{"formula": "amorphous InGaZnO4", "case": "In atom (bonded to 5 O; 3.88 Å from the defect) at an O vacancy (charge +2; the missing O was bonded to 1 Ga and 3 Zn; nearest metals Zn at 2.1 Å, Zn at 2.6 Å, Zn at 2.7 Å, Ga at 2.9 Å and In at 3.5 Å)", "xc": "LAK on r²SCAN geometries", "remark": "such values missed their lab check, which had only other elements; a learned potential made the glass", "¹¹⁵In quadrupolar coupling constant C_Q [MHz]": 267}
{"formula": "non-crystalline In–Ga–Zn oxide with [In]:[Ga]:[Zn] = 4:2:3", "case": "In atom (bonded to 5 O; 3.86 Å from the defect) at an O vacancy (charge +2; the missing O was bonded to 1 In, 1 Ga and 2 Zn; nearest metals Zn at 2.3 Å, Zn at 2.3 Å, Ga at 2.9 Å, Ga at 3.2 Å and In at 3.7 Å)", "xc": "HSE06 on r²SCAN geometries", "remark": "such values missed their lab check, which had only other elements; a learned potential made the glass; includes a lasting rearrangement of the glass", "¹¹⁵In quadrupolar coupling constant C_Q [MHz]": 261}
{"formula": "amorphous In-Ga-Zn oxide (In:Ga:Zn = 1:1:2)", "case": "In atom (bonded to 5 O at 2.08 to 2.24 Å), defect-free, quenched sample 5", "xc": "r2SCAN", "remark": "such values missed their lab check, which had only other elements; a learned potential made the glass", "¹¹⁵In quadrupolar coupling constant C_Q [MHz]": 75, "electric field gradient asymmetry parameter": 0.64}
{"formula": "non-crystalline In–Ga–Zn oxide with [In]:[Ga]:[Zn] = 3:1:2", "case": "In atom (bonded to 5 O; 3.68 Å from the defect) at an O vacancy (charge +2; the missing O was bonded to 1 In and 2 Zn; nearest metals Zn at 2.2 Å, In at 2.6 Å, Zn at 2.9 Å, Zn at 3.2 Å and In at 3.2 Å)", "xc": "r2SCAN", "remark": "such values missed their lab check, which had only other elements; a learned potential made the glass", "¹¹⁵In quadrupolar coupling constant C_Q [MHz]": 331, "electric field gradient asymmetry parameter": 0.41}